Simulation summary

We ran rev-vdW-DF2 on the reaction Ru(dmpd)* → Ru* + dmpd* on Ru(10-15) (dmpd: 2,4-dimethylpentadienyl) (remark: this method missed its lab check; an earlier saddle may be higher) and found that its activation barrier from the adsorbed reactant is 0.26 eV.
We ran rev-vdW-DF2 on the dissociation of adsorbed MoOCl into adsorbed MoCl and O on Mo(321) (remark: this method missed its lab check) and found that its activation barrier from the adsorbed reactant is 0.61 eV.